First-principles data

formula, space group, case, theory, remark, result
(0 1 0) HfPdSb surface, #62, 4.4-Å-thick slab, MS-PBEl, -, theoretical Eg 0.00 eV
BeLa3CrS7, P63, "neutral O interstitial, 24-atom cell", r2SCAN+rVV10, not the ground state, M_tot per cell 6 μB; largest atomic spin magnetic moment 2.855 μB